Relaxed structures from a DFT study of these cases:
- Ti on Si's site with added H near the interface of HfO2/SiO2 on Si0.75Ge0.25(001) strained to Si
- Ti on Si's site near the interface of HfO2/SiO2 on Si0.75Ge0.25(001) strained to Si

They can include metastable forms and reference structures, such as a clean host or a free molecule. Learned potentials proposed many of the starting structures, and made any amorphous part.

A periodic cell (Ge22H4Hf33O130Si99Ti, charge -4), relaxed in r2SCAN:
289
Lattice="10.8885 0 0 0 10.8885 0 1.0626 -0.3853 38.1647" pbc="T T T"
O 2.815 2.789 0.089
O 8.287 8.149 0.141
Si 4.025 3.883 0.233
Si 9.457 9.28 0.217
Si 1.577 1.76 0.342
Si 1.98 7.069 0.3
Si 4.053 9.404 0.301
Si 7.184 6.992 0.419
Si 7.473 1.808 0.504
Si 9.117 3.578 0.507
Si 0.224 8.148 1.511
Ge 2.81 0.075 1.558
Si 5.646 2.791 1.616
Ge 5.569 8.193 1.65
Si 8.493 0.061 1.652
Si 3.048 5.522 1.652
Ge 10.936 2.762 1.78
Ge 8.282 5.402 1.751
Si 4.264 1.401 2.961
Ge 1.538 4.223 3.013
Si 9.786 6.807 2.981
Si 1.499 9.539 2.981
Ge 6.998 9.628 2.993
Si 6.883 4.104 3.142
Si 4.312 6.82 3.128
Si 9.742 1.306 3.192
Si 5.589 0.067 4.386
Si 8.31 2.726 4.434
Ge 2.9 2.752 4.396
Si 0.181 5.52 4.447
Si 2.89 8.221 4.381
Ge 8.382 8.174 4.377
Si 0.238 -0.031 4.487
Si 5.626 5.483 4.532
Si 1.541 1.386 5.847
Si 6.952 1.382 5.775
Si 4.242 4.119 5.816
Si 9.695 4.11 5.777
Si 7.014 6.841 5.848
Si 1.549 6.869 5.763
Si 9.725 9.539 5.8
Si 4.26 9.579 5.777
Ge 8.34 0.024 7.163
Si 2.948 0.067 7.191
Ge 5.599 2.731 7.178
Si 11.007 2.745 7.188
Ge 2.885 5.508 7.179
Si 8.392 5.48 7.191
Si 5.64 8.234 7.171
Ge 11.055 8.157 7.186
Si 1.481 4.122 8.519
Si 4.304 6.869 8.547
Si 4.284 1.378 8.622
Si 9.643 1.406 8.616
Ge 7.01 4.117 8.579
Si 9.706 6.814 8.621
Ge 1.541 9.585 8.559
Si 6.995 9.559 8.589
Si 2.892 2.839 9.846
Si 11.005 0.026 9.921
Si 5.635 5.512 9.91
Si 5.731 0.069 9.98
Si 11.069 5.451 9.967
Ge 2.957 8.212 9.983
Si 8.356 8.203 9.973
Ge 8.206 2.655 10.126
Si 1.596 1.361 11.101
Si 4.353 4.088 11.219
Si 9.682 4.109 11.312
Si 1.55 6.831 11.333
Si 7.005 6.815 11.308
Si 4.382 9.612 11.293
Si 9.678 9.581 11.395
Si 6.671 1.448 11.694
Ge 3.29 0.432 12.525
Ge 11.085 2.614 12.505
Si 3.047 5.517 12.602
Ge 5.677 8.186 12.732
Si 11.19 8.28 12.706
Si 8.272 0.034 12.827
Ge 8.332 5.451 12.763
Ti 4.776 2.618 13.281
Ge 1.744 3.937 13.786
Si 1.873 9.74 13.772
Si 9.811 1.308 14.073
Si 6.902 3.942 14.113
Si 9.89 6.81 14.072
Si 4.285 6.837 14.166
Ge 7.088 9.426 14.356
Si 0.672 0.185 15.234
Si 5.111 1.321 15.161
Si 11.083 5.114 15.18
Si 2.899 2.412 15.301
Si 8.733 2.993 15.283
Si 3.274 8.673 15.331
Si 5.932 5.678 15.431
Si 8.348 7.753 15.611
O 1.744 1.333 15.721
O 9.91 4.078 15.734
Si 5.218 10.006 15.819
O 7.152 6.679 15.884
H 0.943 5.692 16.317
O 2.918 3.456 16.558
O 11.238 10.243 16.626
O 8.22 2.247 16.655
O 2.402 8.521 16.756
O 5.178 5.393 16.866
O 8.911 8.081 17.131
H 5.613 9.736 17.234
Si 1.288 9.345 17.617
Si 2.581 3.428 18.13
O 6.496 3.547 18.125
O 10.073 5.94 18.144
Si 7.892 2.729 18.157
O 1.074 4.013 18.344
Si 5.34 4.667 18.289
Si 9.796 7.521 18.376
O 11.207 8.312 18.399
O 2.687 1.917 18.669
O 9.24 3.502 18.667
O 2.039 10.268 18.718
O 3.848 4.222 18.787
Si 10.497 4.536 18.848
O 7.537 1.46 19.067
O 5.934 5.61 19.468
Si 2.098 0.743 19.596
O 9.027 7.728 19.813
O 0.579 1.209 19.969
O 6.684 10.048 20.069
Si 7.573 0.496 20.352
O 10.659 4.804 20.419
O 9.162 0.182 20.565
O 2.962 0.574 20.941
Si 6.329 5.201 20.991
Si 10.424 0.979 21.161
O 7.767 4.515 21.227
O 4.089 8.159 21.33
Si 9.174 7.965 21.421
Hf 5.924 8.829 21.413
O 5.239 4.134 21.58
O 7.097 1.178 21.726
O 3.192 5.726 21.7
O 6.308 6.644 21.746
O 10.336 8.916 21.833
O 10.032 2.371 21.974
Hf 9.63 4.417 21.992
O 1.628 7.748 22.22
O 7.814 8.527 22.192
O 2.785 3.141 22.266
Si 3.818 4.367 22.29
O 9.293 6.544 22.26
Si 3.128 7.25 22.267
O 11.108 0.257 22.442
O 5.325 10.23 22.718
Hf 3.153 0.975 22.871
O 11.217 4.761 23.272
Hf 0.784 9.201 23.266
O 2.657 9.966 23.422
Hf 7.545 6.678 23.522
Hf 6.592 0.887 23.625
O 4.858 1.937 23.646
O 1.604 1.779 23.866
O 3.635 7.266 23.861
O 3.783 4.6 23.957
O 6.403 5.044 23.977
Hf 10.438 1.517 24.061
O 8.4 2.026 24.108
O 8.797 4.858 24.106
Hf 1.81 3.802 24.261
O 5.98 7.69 24.373
Hf 4.602 9.298 24.536
Hf 10.388 6.016 24.831
O 11.46 7.805 24.771
O 8.766 7.443 24.943
O 6.504 10.206 24.923
O 10.661 10.621 24.889
Hf 4.957 5.97 25.087
O 3.773 0.34 25.242
Hf 7.426 3.621 25.159
O 10.978 3.018 25.376
O 1.348 5.445 25.535
O 6.505 1.746 25.614
Hf 4.47 2.236 25.8
O 2.655 3.059 26.025
O 3.341 8.668 26.006
O 5.512 4.056 26.098
Hf 1.953 7.251 26.278
O 6.698 6.268 26.47
O 3.673 6.076 26.65
O 8.604 9.736 26.693
O 9.883 6.018 26.758
Hf 8.315 7.623 26.939
Hf 10.463 10.42 26.93
Hf 6.569 10.606 26.89
O 7.957 3.744 27.046
O 1.533 0.764 27.072
O 1.147 9.073 27.124
Hf 3.108 10.378 27.06
O 9.951 1.46 27.201
Hf 0.937 2.669 27.27
O 4.679 1.11 27.514
O 6.663 8.718 27.772
Hf 6.494 4.957 28.015
O 7.23 1.129 28.309
O 1.797 6.802 28.294
O 9.912 7.904 28.271
O 10.366 3.883 28.362
Hf 8.828 2.47 28.495
O 2.225 3.747 28.485
Hf 3.372 5.436 28.64
O 4.867 3.785 28.676
O 8.038 6.101 28.711
Hf 9.972 5.832 28.894
O 5.177 6.438 28.979
O 2.748 9.648 29.051
O 10.553 10.333 29.064
Hf 11.647 8.518 29.171
Hf 5.565 1.92 29.272
O 7.257 3.452 29.544
Hf 5.766 8.344 29.505
O 0.89 1.856 29.564
O 5.378 10.47 29.735
O 3.726 1.5 30.078
O 11.011 6.932 30.346
O 9.216 1.866 30.425
Hf 2.337 2.946 30.357
O 2.872 5.116 30.541
O 7.34 8.164 30.566
Hf 10.845 0.492 30.743
Hf 3.597 10.354 30.656
O 9.508 4.634 30.929
O 4.425 8.494 31.085
O 11.748 9.369 31.086
O 5.82 2.524 31.396
Hf 7.882 3.233 31.509
O 1.935 0.848 31.773
O 1.037 3.689 31.825
Si 10.55 4.485 32.138
Si 7.668 8.411 32.117
O 3.472 3.381 32.248
O 7.065 4.938 32.238
Hf 11.119 7.854 32.299
O 2.364 7.213 32.42
O 9.128 7.868 32.423
O 9.844 0.118 32.471
O 7.417 9.968 32.467
Hf 2.477 5.182 32.597
Si 4.813 2.608 32.667
O 7.764 1.726 32.807
O 11.198 5.798 32.817
O 3.206 9.839 32.88
O 6.473 7.601 32.966
Si 8.363 0.263 33.081
Si 2.74 0.476 33.147
O 4.25 1.131 33.079
O 4.707 5.939 33.097
Hf 4.036 7.951 33.095
Si 6.354 5.937 33.249
O 9.757 3.563 33.253
O 5.415 3.331 34.013
O 11.182 8.713 34.111
O 1.914 0.781 34.472
O 2.424 5.189 34.577
O 8.207 0.062 34.709
O 7.165 5.823 34.672
Si 9.96 3.424 34.897
O 3.401 7.607 34.981
O 11.487 2.878 35.25
O 8.773 2.492 35.449
O 9.243 7.453 35.423
O 3.462 2.55 35.506
Si 5.086 2.812 35.533
O 9.612 4.898 35.454
Si 10.745 8.125 35.531
Si 1.938 1.954 35.595
Si 8.464 6.048 35.628
Si 2.429 6.441 35.593
Si 7.772 1.236 35.724
O 6.163 1.579 35.689
O 11.808 6.964 35.905
O 5.416 3.805 36.79
O 10.794 9.202 36.784
O 1.843 1.255 37.056
O 2.841 5.867 37.069
O 7.841 5.983 37.129
O 8.09 0.759 37.228
H 5.767 9.587 37.256
H 10.68 3.627 37.355
O 3.998 7.925 37.987

A periodic cell (Ge22H4Hf33O130Si99Ti, charge +1, net moment 1 μB), relaxed in r2SCAN:
289
Lattice="10.8885 0 0 0 10.8885 0 1.0626 -0.3853 38.1647" pbc="T T T"
O 2.834 2.778 0.105
Si 4.044 3.871 0.217
O 8.302 8.147 0.151
Si 9.472 9.277 0.194
Si 1.587 1.756 0.323
Si 1.995 7.063 0.283
Si 4.065 9.399 0.274
Si 7.2 6.985 0.395
Si 7.503 1.809 0.476
Si 9.142 3.581 0.48
Ge 2.822 0.066 1.538
Si 0.239 8.142 1.491
Si 8.514 0.06 1.631
Si 5.675 2.781 1.597
Si 3.067 5.516 1.634
Ge 5.58 8.185 1.625
Ge 8.296 5.394 1.731
Ge 0.059 2.759 1.764
Si 4.291 1.387 2.925
Ge 1.55 4.22 2.986
Si 9.802 6.797 2.951
Si 1.512 9.527 2.961
Ge 7.012 9.623 2.956
Si 6.907 4.095 3.126
Si 4.328 6.814 3.108
Si 9.759 1.3 3.175
Ge 2.928 2.747 4.345
Ge 8.393 8.168 4.335
Si 5.605 0.053 4.362
Si 8.335 2.72 4.422
Si 0.191 5.512 4.426
Si 2.901 8.208 4.364
Si 0.255 -0.042 4.465
Si 5.642 5.475 4.508
Si 6.966 1.372 5.748
Si 1.552 6.86 5.745
Si 1.589 1.378 5.79
Si 4.247 4.111 5.782
Si 9.72 4.106 5.768
Si 7.039 6.831 5.808
Si 9.734 9.519 5.764
Si 4.278 9.563 5.753
Ge 8.359 0.017 7.129
Ge 5.614 2.733 7.147
Si 11.083 2.729 7.135
Si 5.638 8.196 7.136
Si 2.948 0.038 7.166
Ge 2.903 5.502 7.158
Si 8.398 5.477 7.168
Ge 11.051 8.144 7.167
Si 9.738 1.378 8.522
Si 1.487 4.143 8.509
Ge 6.992 4.134 8.548
Si 4.309 6.847 8.538
Si 7.037 9.491 8.519
Ge 1.548 9.566 8.535
Si 4.288 1.374 8.571
Si 9.71 6.799 8.601
Si 5.74 -0.015 9.908
Si 11.021 -0.008 9.909
Ge 8.351 2.695 9.939
Si 2.904 2.847 9.868
Si 5.602 5.484 9.929
Si 11.068 5.45 9.973
Ge 2.936 8.187 9.957
Si 8.349 8.169 9.97
Si 1.525 1.405 11.127
Si 9.671 4.106 11.307
Si 1.55 6.805 11.341
Si 6.954 6.818 11.308
Si 4.365 9.559 11.303
Si 7.029 1.388 11.445
Si 4.343 4.154 11.392
Si 9.677 9.548 11.37
Ti 4.57 1.65 11.53
Ge 2.865 0.061 12.601
Ge 11.052 2.673 12.569
Ge 8.258 5.418 12.725
Si 2.97 5.536 12.72
Si 11.049 8.144 12.69
Si 8.331 -0.019 12.832
Ge 5.68 8.2 12.784
Ge 1.585 4.057 13.909
Si 1.596 9.523 13.931
Si 9.779 1.319 14.089
Si 4.439 1.421 14.055
Si 9.704 6.798 14.09
Si 4.234 6.9 14.204
Si 6.961 4.072 14.264
Ge 7.034 9.532 14.39
Si 2.706 2.487 15.234
Si 0.555 0.179 15.332
Si 10.928 5.191 15.254
Si 8.721 2.949 15.374
Si 3.268 8.754 15.387
Si 5.026 10.437 15.394
Si 5.821 5.758 15.5
O 1.635 1.341 15.709
Si 8.248 7.823 15.654
O 9.849 4.069 15.831
O 7.023 6.784 15.916
H 0.805 5.843 16.337
O 3.081 3.29 16.587
O 8.204 2.151 16.698
O 11.203 10.252 16.732
H 5.241 -0.009 16.801
O 2.468 8.639 16.838
O 5.079 5.43 16.906
O 8.916 8.062 17.129
Si 1.278 9.355 17.716
O 6.488 3.564 17.993
Si 2.598 3.357 18.137
Si 7.857 2.712 18.186
O 1.074 3.958 18.232
O 10.046 5.892 18.158
Si 5.315 4.64 18.296
Si 9.792 7.477 18.383
O 11.221 8.236 18.39
O 2.682 1.872 18.736
O 9.229 3.46 18.666
O 3.835 4.186 18.811
Si 10.512 4.475 18.826
O 1.972 10.247 18.863
O 7.406 1.524 19.155
O 5.96 5.552 19.461
Si 2.073 0.745 19.709
O 9.001 7.719 19.798
O 0.571 1.266 20.06
O 6.661 10.069 20.148
Si 7.523 0.544 20.428
O 10.74 4.728 20.39
O 9.125 0.266 20.573
O 2.94 0.564 21.049
Si 6.394 5.179 20.983
Si 10.383 1.027 21.22
O 7.839 4.519 21.24
Si 9.199 7.984 21.395
Hf 5.998 8.799 21.489
O 5.289 4.146 21.605
O 6.392 6.656 21.672
O 10.377 8.945 21.727
O 7.085 1.197 21.827
O 3.256 5.745 21.825
Hf 9.722 4.457 22.004
O 4.147 8.22 22.032
O 10.028 2.412 22.06
O 9.324 6.574 22.245
O 7.863 8.571 22.221
O 2.858 3.128 22.333
O 1.55 7.684 22.31
Si 3.892 4.354 22.36
O 11.023 0.267 22.501
Si 3.015 7.174 22.529
O 5.384 10.275 22.747
Hf 3.156 1.024 22.968
O 11.296 4.807 23.309
Hf 0.692 9.221 23.284
Hf 7.584 6.634 23.502
O 2.58 9.943 23.452
Hf 6.579 0.839 23.715
O 4.908 1.955 23.757
O 1.586 1.801 23.893
O 3.84 4.593 24.015
O 6.472 5.004 23.98
Hf 10.432 1.526 24.126
O 8.862 4.855 24.11
O 8.408 1.974 24.173
O 3.348 7.2 24.205
O 5.88 7.612 24.197
Hf 1.846 3.816 24.338
Hf 4.433 9.185 24.295
O 11.463 7.816 24.819
Hf 10.431 6.021 24.901
O 10.634 10.588 24.897
O 8.733 7.444 24.953
Hf 5.039 5.917 25.145
O 6.216 10.136 25.062
O 3.712 0.329 25.216
Hf 7.503 3.599 25.175
O 10.998 3.064 25.42
O 1.38 5.468 25.632
O 6.582 1.66 25.719
Hf 4.543 2.192 25.893
O 2.715 2.998 26.061
O 5.588 4.004 26.089
Hf 2.154 7.306 26.172
O 3.713 8.762 26.194
O 6.699 6.261 26.482
O 3.759 6.014 26.669
O 8.599 9.757 26.687
O 9.788 5.981 26.773
Hf 6.814 -0.261 26.928
Hf 8.295 7.575 26.949
O 1.45 0.764 27.011
O 1.276 9.107 27.029
Hf 10.517 10.408 26.951
O 7.994 3.745 27.068
Hf 3.014 10.463 27.065
O 9.92 1.441 27.191
Hf 0.933 2.703 27.317
O 4.687 0.873 27.516
O 6.494 8.796 27.721
Hf 6.505 4.903 28.051
O 1.938 6.888 28.232
O 9.97 7.931 28.184
O 7.263 1.116 28.359
O 10.386 3.899 28.366
Hf 8.872 2.481 28.537
O 2.237 3.775 28.481
O 4.901 3.647 28.605
Hf 3.372 5.457 28.65
O 8.019 6.158 28.709
Hf 9.95 5.84 28.911
O 5.219 6.369 29.009
O 2.764 9.705 29.025
O 10.615 10.32 29.035
Hf 0.83 8.498 29.136
Hf 5.593 1.865 29.362
O 0.918 1.852 29.51
Hf 5.762 8.309 29.549
O 7.292 3.455 29.563
O 5.402 10.462 29.817
O 3.725 1.49 30.06
O 11.062 6.925 30.279
O 9.27 1.867 30.436
Hf 2.351 2.952 30.359
O 2.901 5.098 30.54
O 7.378 8.187 30.529
Hf 10.892 0.476 30.743
Hf 3.6 10.344 30.676
O 9.528 4.652 30.898
O 4.395 8.451 31.05
O 0.917 9.348 31.047
O 5.846 2.488 31.399
Hf 7.922 3.228 31.549
O 1.941 0.844 31.763
O 1.048 3.675 31.811
Si 10.569 4.49 32.113
Si 7.702 8.392 32.097
O 3.494 3.366 32.232
O 7.066 4.914 32.231
Hf 11.154 7.853 32.292
O 9.874 0.077 32.438
O 2.383 7.199 32.42
O 9.162 7.832 32.373
O 7.45 9.94 32.469
Hf 2.505 5.17 32.61
Si 4.825 2.586 32.67
O 7.8 1.696 32.797
O 11.224 5.799 32.784
O 6.49 7.577 32.914
O 3.208 9.824 32.862
Si 8.4 0.232 33.075
Si 2.743 0.462 33.148
O 4.255 1.107 33.057
O 4.714 5.927 33.098
Hf 4.047 7.937 33.112
O 9.749 3.572 33.215
Si 6.363 5.924 33.24
O 5.433 3.309 34.005
O 11.197 8.704 34.092
O 1.918 0.768 34.468
O 2.424 5.171 34.58
O 8.253 0.047 34.703
O 7.174 5.824 34.658
Si 9.968 3.421 34.87
O 3.408 7.589 34.979
O 11.494 2.874 35.22
O 8.781 2.493 35.426
O 9.628 4.898 35.424
O 9.252 7.455 35.407
O 3.478 2.532 35.498
Si 5.104 2.786 35.525
Si 10.753 8.121 35.515
Si 1.944 1.953 35.579
Si 8.48 6.045 35.605
Si 2.429 6.427 35.591
Si 7.795 1.225 35.703
O 6.183 1.556 35.676
O 11.814 6.962 35.9
O 5.435 3.783 36.783
O 10.805 9.201 36.769
O 1.845 1.266 37.05
O 2.843 5.851 37.067
O 7.865 5.972 37.114
O 8.115 0.756 37.214
H 5.786 9.589 37.239
H 10.72 3.647 37.34
O 4.009 7.919 37.975

A periodic cell (Ge22H4Hf33O130Si99Ti, charge +1, net moment 1 μB), relaxed in r2SCAN:
289
Lattice="10.8885 0 0 0 10.8885 0 1.0626 -0.3853 38.1647" pbc="T T T"
O 2.84 2.78 0.096
O 8.313 8.146 0.145
Si 4.047 3.877 0.201
Si 9.477 9.282 0.179
Si 1.591 1.762 0.312
Si 2.002 7.066 0.27
Si 4.078 9.401 0.258
Si 7.208 6.987 0.385
Si 7.506 1.811 0.46
Si 9.151 3.583 0.463
Ge 2.832 0.067 1.532
Si 0.25 8.152 1.482
Si 8.518 0.066 1.623
Si 5.682 2.789 1.584
Si 3.071 5.519 1.629
Ge 5.592 8.193 1.624
Ge 8.31 5.394 1.726
Ge 0.065 2.767 1.763
Si 4.303 1.393 2.909
Si 9.816 6.803 2.935
Ge 7.025 9.628 2.95
Ge 1.56 4.225 2.978
Si 1.52 9.532 2.951
Si 6.912 4.097 3.113
Si 4.334 6.818 3.095
Si 9.764 1.303 3.164
Ge 2.941 2.749 4.347
Ge 8.411 8.171 4.339
Si 5.618 0.062 4.361
Si 8.339 2.724 4.414
Si 0.2 5.52 4.427
Si 2.909 8.212 4.358
Si 0.261 -0.037 4.457
Si 5.65 5.478 4.496
Si 6.984 1.375 5.747
Si 1.566 6.865 5.743
Si 4.284 9.57 5.737
Si 1.595 1.376 5.778
Si 4.26 4.119 5.775
Si 9.724 4.108 5.753
Si 7.045 6.832 5.793
Si 9.75 9.527 5.764
Ge 8.367 0.007 7.143
Si 0.205 2.744 7.119
Ge 5.615 2.727 7.142
Si 5.658 8.209 7.115
Si 2.964 0.05 7.156
Ge 2.904 5.495 7.165
Si 8.412 5.486 7.162
Ge 11.072 8.157 7.181
Si 9.771 1.378 8.506
Si 1.51 4.113 8.516
Ge 7.002 4.136 8.524
Si 4.319 6.87 8.509
Si 7.012 9.508 8.528
Ge 1.575 9.579 8.546
Si 4.29 1.376 8.57
Si 9.722 6.806 8.603
Si 5.688 -0.009 9.887
Si 11.055 0.016 9.941
Ge 8.392 2.718 9.923
Si 2.909 2.799 9.856
Si 5.636 5.524 9.903
Si 11.09 5.452 9.964
Ge 2.966 8.191 9.979
Si 8.359 8.186 9.96
Si 1.582 1.405 11.164
Si 4.216 4.219 11.222
Si 7.087 1.241 11.285
Si 9.7 4.115 11.305
Si 1.549 6.823 11.343
Si 6.987 6.824 11.305
Si 4.388 9.575 11.307
Si 9.704 9.545 11.37
Ge 3.029 0.159 12.58
Ge 11.059 2.656 12.576
Ti 5.634 2.72 12.682
Ge 8.308 5.445 12.746
Si 2.966 5.54 12.717
Si 11.097 8.191 12.72
Si 8.338 -0.032 12.832
Ge 5.684 8.186 12.776
Ge 1.581 4.059 13.902
Si 1.674 9.616 13.9
Si 9.762 1.319 14.088
Si 9.741 6.831 14.115
Si 4.24 6.887 14.2
Si 4.345 1.307 14.303
Si 6.982 4.087 14.31
Ge 7.03 9.516 14.376
Si 0.531 0.17 15.337
Si 2.609 2.49 15.305
Si 10.959 5.211 15.274
Si 8.758 2.976 15.398
Si 3.238 8.713 15.393
Si 5.849 5.785 15.521
Si 5.048 10.322 15.519
Si 8.26 7.847 15.669
O 1.483 1.414 15.806
O 9.901 4.074 15.86
O 7.021 6.833 15.959
H 0.85 5.85 16.355
O 3.022 3.338 16.617
O 8.222 2.178 16.715
O 11.177 10.202 16.713
O 2.434 8.584 16.843
O 5.086 5.439 16.914
H 5.33 10.683 16.937
O 8.921 8.098 17.145
Si 1.263 9.338 17.711
O 6.472 3.561 18.013
Si 7.851 2.724 18.2
Si 2.578 3.389 18.175
O 10.024 5.911 18.159
O 1.057 3.984 18.285
Si 5.309 4.652 18.305
Si 9.778 7.496 18.4
O 11.209 8.248 18.439
O 9.209 3.483 18.699
O 2.678 1.899 18.764
O 3.827 4.214 18.83
Si 10.488 4.504 18.848
O 1.977 10.265 18.821
O 7.407 1.521 19.154
O 5.962 5.564 19.468
Si 2.062 0.745 19.698
O 8.975 7.722 19.812
O 11.443 1.25 20.047
O 6.649 10.068 20.147
Si 7.513 0.542 20.427
O 10.711 4.776 20.41
O 9.112 0.257 20.584
O 2.92 0.55 21.044
Si 6.38 5.182 20.99
Si 10.375 1.022 21.215
O 7.82 4.518 21.257
Si 9.179 7.985 21.408
Hf 5.983 8.798 21.486
O 5.272 4.148 21.602
O 6.375 6.658 21.683
O 10.356 8.947 21.74
O 7.069 1.199 21.823
O 3.237 5.744 21.826
Hf 9.701 4.455 22.015
O 4.134 8.218 22.04
O 10.023 2.412 22.052
O 7.842 8.574 22.231
O 2.842 3.125 22.326
O 9.306 6.577 22.261
O 1.535 7.686 22.31
Si 3.874 4.353 22.356
O 11.021 0.269 22.498
Si 2.999 7.173 22.531
O 5.368 10.274 22.744
Hf 3.14 1.02 22.958
O 11.281 4.806 23.316
Hf 0.679 9.222 23.286
Hf 7.566 6.634 23.511
O 2.568 9.942 23.454
Hf 6.566 0.838 23.709
O 4.892 1.951 23.752
O 1.577 1.8 23.895
O 3.824 4.588 24.013
O 6.457 5 23.982
Hf 10.421 1.526 24.12
O 8.847 4.856 24.119
O 8.397 1.976 24.168
O 3.331 7.195 24.207
O 5.862 7.609 24.207
Hf 1.832 3.815 24.338
Hf 4.42 9.183 24.293
O 11.45 7.816 24.821
Hf 10.418 6.023 24.901
O 10.62 10.589 24.895
O 8.72 7.447 24.958
Hf 5.023 5.911 25.145
O 6.205 10.134 25.057
O 3.701 0.325 25.217
Hf 7.489 3.596 25.175
O 10.986 3.06 25.419
O 1.366 5.467 25.634
O 6.57 1.659 25.714
Hf 4.529 2.19 25.885
O 2.702 2.997 26.062
O 5.573 4 26.091
Hf 2.141 7.305 26.171
O 3.7 8.76 26.194
O 6.687 6.257 26.482
O 3.746 6.012 26.67
O 8.587 9.758 26.687
O 9.775 5.98 26.774
Hf 6.802 -0.261 26.922
Hf 8.282 7.575 26.949
Hf 10.505 10.408 26.947
O 1.438 0.763 27.009
O 1.263 9.106 27.028
O 7.982 3.743 27.067
Hf 3.003 10.463 27.062
O 9.908 1.44 27.191
Hf 0.922 2.702 27.314
O 4.675 0.876 27.514
O 6.481 8.796 27.716
Hf 6.493 4.902 28.05
O 1.926 6.888 28.232
O 9.957 7.93 28.183
O 7.251 1.116 28.355
O 10.374 3.897 28.364
Hf 8.86 2.48 28.533
O 2.224 3.776 28.48
O 4.887 3.65 28.61
Hf 3.361 5.457 28.649
O 8.006 6.156 28.71
Hf 9.939 5.839 28.908
O 5.207 6.37 29.008
O 2.753 9.704 29.022
O 10.603 10.32 29.033
Hf 0.818 8.498 29.132
Hf 5.581 1.865 29.356
O 0.908 1.851 29.508
Hf 5.752 8.308 29.544
O 7.28 3.453 29.561
O 5.391 10.46 29.813
O 3.715 1.488 30.059
O 11.051 6.924 30.277
O 9.259 1.866 30.433
Hf 2.342 2.951 30.355
O 2.89 5.098 30.54
O 7.369 8.188 30.524
Hf 10.882 0.475 30.739
Hf 3.589 10.343 30.671
O 9.518 4.651 30.894
O 4.386 8.449 31.046
O 0.908 9.347 31.043
O 5.837 2.484 31.394
Hf 7.911 3.226 31.544
O 1.932 0.842 31.761
O 1.039 3.673 31.808
Si 10.56 4.489 32.107
Si 7.693 8.392 32.091
O 3.485 3.364 32.229
O 7.058 4.913 32.226
Hf 11.145 7.85 32.283
O 9.865 0.076 32.434
O 2.374 7.196 32.417
O 9.153 7.833 32.37
O 7.44 9.94 32.463
Hf 2.494 5.168 32.605
Si 4.816 2.584 32.663
O 7.79 1.696 32.796
O 11.214 5.797 32.781
O 6.481 7.577 32.908
O 3.201 9.822 32.859
Si 8.39 0.231 33.069
Si 2.735 0.459 33.144
O 4.247 1.106 33.056
O 4.706 5.926 33.095
Hf 4.039 7.936 33.104
O 9.74 3.57 33.21
Si 6.355 5.924 33.234
O 5.428 3.308 33.995
O 11.194 8.704 34.083
O 1.912 0.766 34.466
O 2.415 5.17 34.576
O 8.245 0.044 34.698
O 7.169 5.825 34.652
Si 9.961 3.42 34.863
O 3.401 7.591 34.974
O 11.489 2.874 35.213
O 8.776 2.492 35.422
O 9.623 4.897 35.419
O 9.248 7.456 35.401
O 3.473 2.534 35.491
Si 5.099 2.788 35.514
Si 10.75 8.121 35.505
Si 1.939 1.955 35.571
Si 8.476 6.046 35.596
Si 2.424 6.428 35.583
Si 7.789 1.224 35.695
O 6.177 1.558 35.673
O 11.809 6.964 35.898
O 5.432 3.79 36.768
O 10.802 9.207 36.756
O 1.842 1.272 37.045
O 2.842 5.853 37.059
O 7.864 5.975 37.108
O 8.111 0.752 37.205
H 5.794 9.59 37.219
H 10.734 3.655 37.328
O 4.027 7.914 37.966
